| compound | space group | system | theory | remark | result | measured |
|---|---|---|---|---|---|---|
| orthorhombic ZnGeAs$_{2}$ | Pna2$_{1}$, no. 33 | - | r²SCAN+rVV10 | - | theoretical density 5.37 g/cm^3; decomposition energy ΔE$_{d}$ (compound minus competing phases) 12 meV atom⁻¹; cohesive energy 3.17 eV/atom | ZnGeAs2 (chalcopyrite, I-42d): density = 5.32 g/cm³ |
| monoclinic HgInTeCl$_{3}$ | P2$_{1}$/m, no. 11 | - | HSE06 | - | calculated smallest direct gap 3.32 eV | - |
| Sr2NBr | R-3m | - | r²SCAN with independent particles and HSE06's gap, where absorption reaches 1 per μm | by direct transitions alone, 0.07 eV above the indirect gap | optical absorption edge taken at α = 1 μm⁻¹ 2.96 eV | - |
| ICl3 | P-1 | - | rev-vdW-DF2 | - | net magnetization 0.00 μB per atom | - |
| ZrNBr | I-4m2 | - | HSE06, on the structure from r²SCAN+rVV10, of the electrons alone, at long wavelengths | - | refractive index n (HSE06) 2.220; Δn (HSE06) 0.359 | - |
| tetragonal SrZnBr$_{4}$ | I4$_{1}$/a, no. 88 | - | r²SCAN+rVV10 | - | enthalpy of formation -1.71 eV/atom | - |
| SrGa4 | I4/mmm | - | r²SCAN | - | solar-weighted absorptance of a planar surface 38 %; LSPR quality factor −ε′/ε″ (λ = 350 nm) 0.71; R at 350 nm 66 %; light transmittance τ$_{v}$ of a layer of thickness 10 nm under daylight illumination 16 %; polarised reflectance contrast ΔR at 350 nm 8 points | - |
| monoclinic Pt$_{5}$P$_{2}$ | C2/c, no. 15 | - | r²SCAN, from the Fermi surface | - | mean intraband plasma frequency 3.46 eV | - |
| hexagonal In$_{3}$NbMo$_{2}$S$_{6}$ | P$\bar{6}$2m, no. 189 | - | vdW-DF3-opt2 | - | calculated energy band gap 0.00 eV | - |
| orthorhombic Li$_{2}$MgCl$_{4}$ | Pmn2$_{1}$, no. 31 | - | PBEsol, for one domain at 0 K | - | magnitude of d$_{33}$ along [001] 30.0 pC/N | - |
| rhombohedral PtSnS | R3, no. 146 | - | r²SCAN+rVV10 | - | electron effective mass m* 0.86 m_0 | - |
| BaPb2F6 | Immm | - | HSE06 | - | calculated energy band gap 5.85 eV | - |
| antifluorite Mg$_{2}$Sn | Fm$\bar{3}$m, no. 225 | - | r²SCAN | - | net magnetization 0.00 μB per atom | - |
| orthorhombic Sr$_{2}$Mg$_{2}$In | Immm, no. 71 | wavelength: 350, thickness: 10 | PBEsol, for the best-conducting or the mean polarisation | above a zero of ε1 at 0.56 eV that is too damped to count | energy ħω_pl of the lowest plasma resonance (highest-conductivity or mean polarisation) 9.36 eV | - |
| orthorhombic In$_{2}$SnI$_{4}$ | Cmmm, no. 65 | - | r²SCAN+rVV10 | - | net magnetization 0.00 μB per atom | - |
| Ca2MgCd2 | P4/mbm | - | r²SCAN, for the best-conducting or the mean polarisation | - | energy ħω_pl of the lowest plasma resonance (highest-conductivity or mean polarisation) 8.62 eV | - |